Si2CN4 (space group Aea2), Sn-for-C substitution by hybrid DFT (HSE06) (remark: this charge state isn't settled) → r_min(Sn–N), charge state q = -2 1.97 Å, Sn off-site displacement, q = -2 1.40 Å, r_min(Sn–N), charge state q = -4 1.98 Å, Sn off-site displacement, q = -4 1.47 Å